Computed values

reaction Ru(C6H6)(chd)* + O* → Ru(C6H6)* + cyclo[CH(O)CH2CH2CHCHCH]* on Ru(10-15), chd: 1,3-cyclohexadiene by optB88-vdW//rev-vdW-DF2 (remark: the same calculation in rev-vdW-DF2 missed its lab check; only an estimate, as no saddle converged) -> activation energy Ea (reference: reactants adsorbed separately) 1.79 eV